Simulation summary

According to r²SCAN+rVV10, the (111) surface of ZnRh2O4 in Fd-3m has an ionization potential of 4.2 eV.
According to r²SCAN, the (120) surface of Zn4BeS5 in I-4 has an ionization potential of 6.4 eV.
At the r²SCAN level, the (110) surface of Ga2GeTe in I-42d shows an ionization potential of 4.8 eV.
According to r²SCAN+U, the (0001) surface of pyrophanite (MnTiO3) in R-3 has an ionization potential of 4.6 eV.
At the r²SCAN level, the (11-20) surface of LiUO3 in R3c shows an ionization potential of 4.3 eV.
According to r²SCAN+rVV10, a (010)-oriented surface of monoclinic monocalcium aluminate in P21/m has an ionization potential of 5.6 eV.
According to r²SCAN, a (11-1)-oriented surface of monoclinic Ba3Ca2Si2N6 in C2/c has an ionization potential of 1.9 eV.
According to r²SCAN, the (11-2) surface of Y5Mo2O12 in C2/m has an ionization potential of 4.1 eV.
At the r²SCAN+rVV10 level, a (10-12)-oriented surface of trigonal SrMg5P4 in P-3m1 shows an ionization potential of 4.0 eV.
According to r²SCAN+rVV10, a (110)-oriented surface of tetragonal CuMgInTe3 in I-42d has an ionization potential of 5.1 eV.
According to r²SCAN, a (001)-oriented surface of orthorhombic InAsO3 in Pnma has an ionization potential of 6.3 eV.
According to r²SCAN, a (010)-oriented surface of orthorhombic BiGaO3 in Pcca has an ionization potential of 4.9 eV.
At the r²SCAN level, the (001) surface of SrNb2O6 in C2/c shows an ionization potential of 7.1 eV.
According to r²SCAN+rVV10, a (100)-oriented surface of monoclinic As2Te2S in C2/m has an ionization potential of 5.1 eV.
According to r²SCAN, a (010)-oriented surface of orthorhombic ZrSnTe4 in Cmc21 has an ionization potential of 4.8 eV.
At the r²SCAN level, a (10-12)-oriented surface of trigonal LaCrTeO6 in P-31c shows an ionization potential of 4.8 eV.
At the r²SCAN level, a (110)-oriented surface of orthorhombic KSi2N3 in Cmc21 shows an ionization potential of 3.3 eV.
According to r²SCAN+rVV10, a (001)-oriented surface of tetragonal Sr2Ca2As2O in I4/mmm has an ionization potential of 3.0 eV.